DFT results

optB88-vdW//rev-vdW-DF2 predicts that Al/Co-terminated CoAl(110) with adsorbed AlF (remark: the same calculation in rev-vdW-DF2 missed its lab check) has an Ead (negative = bound) of -2.75 eV and an E_form (ref. Al(s), HF(g), H₂(g)) of -2.91 eV.
optB88-vdW//r2SCAN+rVV10 gives the reaction MoO2Cl2 → MoO2Cl* + Cl* at a full inhibitor layer of butylamine (bound by BuNH2 → C4H10N* + ½ H2; 5.9 per nm²) on Mo (110), bare (1.54 nm² periodic slab model) (remark: not checked against measurements; the inhibitors move aside, over an unknown barrier; the top may be a constrained point on the way into the layer) a TS energy relative to separated reactants of 1.48 eV.
optB86b-vdW gives a 5-layer stack of WS2 in AbA BcB CaC BcB CbC stacking (sites lettered from the bottom, anions in capitals) (remark: not checked against measurements) a van der Waals gap between the facing atomic planes of layers 1 and 2 from the bottom of 3.067 Å, a van der Waals gap between the facing atomic planes of layers 2 and 3 from the bottom of 3.066 Å, a van der Waals gap between the facing atomic planes of layers 3 and 4 from the bottom of 3.067 Å and a van der Waals gap between the facing atomic planes of layers 4 and 5 from the bottom of 3.076 Å.
PBEsol on rescaled r2SCAN geometries gives a free-standing (001) slab, 1.77 nm thick, of tetragonal NbAs (space group I4₁md, #109) (non-symmetric slab, 12 layers of atoms with niobium topmost, at 300 K, current parallel to the less resistive <100> axis in the film plane) (remark: not checked against measurements) a width-normalized ballistic conductance at ΔEF = -0.2 eV of 9.81 G₀/nm, a width-normalized ballistic conductance at ΔEF = -0.1 eV of 8.71 G₀/nm, a width-normalized ballistic conductance at ΔEF = +0.1 eV of 5.85 G₀/nm and a width-normalized ballistic conductance at ΔEF = +0.2 eV of 5.29 G₀/nm.
r2SCAN predicts that an H atom (neighbours Ga at 1.64 Å (which has 3 O), Ga at 1.98 Å (4 O); nearest O at 2.37 and 2.60 Å) at an O vacancy holding one H (charge +1; as H on metal; the missing O was bonded to 2 In and 2 Ga; nearest metals Ga at 1.8 Å, Ga at 2.1 Å, In at 2.5 Å, In at 2.5 Å and Zn at 3.2 Å) in amorphous In-Ga-Zn oxide (In:Ga:Zn = 4:2:3) (remark: such values missed their lab check, which had only other elements; a learned potential made the glass) has a ²H NMR quadrupolar coupling parameter C_Q of 0.061 MHz and an asymmetry parameter η of the electric field gradient tensor of 0.17.
PW6B95-D3(BJ)//ωB97X-D3(BJ) gives the abstraction reaction SiH₂I₂ + OH → SiHI₂ + H₂O in the gas phase a heat of reaction ΔH at 298 K of -132.3 kJ/mol.
transition-state theory on r2SCAN+rVV10 (no better than guessing on published processes) gives the initial uptake of tricarbonyl(trimethylenemethane)ruthenium after the inhibitor pentanenitrile (100 Pa; a layer with a one-molecule gap in each cell wherever it stays) on pristine Ru(0001) against a methylated amorphous SiO₂ model of SiOCH bearing 2.8 Si-CH₃ and 1.4 OH groups per nm² (precursor partial pressure 10 Pa) (remark: this method missed its lab check on sticking probabilities; first steps on ideal surfaces, not a film's selectivity; one patch of a glass that a learned potential made; the limits are for a further step that takes 1 s or no time; the slab may have a lower form; this approach missed its lab check on selectivity; uptake on Ru(0001) may be too high; uptake on SiOCH may be too low) a lower limit of the common logarithm of the Ru(0001)-to-SiOCH uptake-rate ratio at 250 °C of 9.7, a lower limit of the common logarithm of the Ru(0001)-to-SiOCH uptake-rate ratio at 350 °C of 8.9, an upper bound of log_10(r_Ru(0001)/r_SiOCH), r = uptake rate, at 250 °C of 11.1 and an upper bound of log_10(r_Ru(0001)/r_SiOCH), r = uptake rate, at 350 °C of 12.2.
B2GP-PLYP-D3(BJ)//ωB97X-D3(BJ) gives the gas-phase dissociative ionization e⁻ + GeCpCl3 → GeCpCl2 + Cl⁺ + 2 e⁻ (remark: not checked against measurements) a thermodynamic energy threshold E_thr at 0 K of 16.83 eV.